## HfGeS4 (space group C2/m, no. 12)
Meep, on r2SCAN with the gap of HSE06 results
wire-grid PER at 193 nm: 35.9 dB
transmission of the wire grid at 193 nm: 23 %

## Mg7Be5Si6O24 (space group P1, no. 1)
r2SCAN, quasi-harmonic to first order results
mean linear thermal expansion coefficient at room temperature from r2SCAN: 2.1 ppm/K
r2SCAN average linear TEC in the range 300–1000 K: 4.2 ppm/K
average Grüneisen parameter at room temperature (r2SCAN): 0.36
r2SCAN thermal pressure coefficient at room temperature: 0.86 MPa/K